## rocksalt lutetium monosulfide(001) surface (No. 225), 8.0 Å thin film
r2SCAN+D3(BJ)+SOC results
average DOS within approximately ±0.2 eV of the Fermi level: 0.293 states/eV per atom

## Ba2HfO6Zr (No. 123), neutral Hf-on-Ba antisite (Hf(Ba)), 30-atom supercell
PBE results
remark: doubtful: the moment doesn't fit the electron count, so bands are partly filled on this k-mesh
computed largest gap near EF: 2.526 eV
computed HOMO-LUMO energy gap ΔEHL: 0.000 eV

## Bi4S3Te3 (No. 12), 2D sheet, thickness 1 layer
LDA results
electron affinity (EA): 5.3 eV

## AsGaInN(11-20) surface (No. 156), 3.7 Å thin film
PBE results
average nearest-neighbour interatomic distance: 2.096 angstrom
film thickness (nucleus to nucleus): 3.048 angstrom
minimum interatomic distance: 1.879 angstrom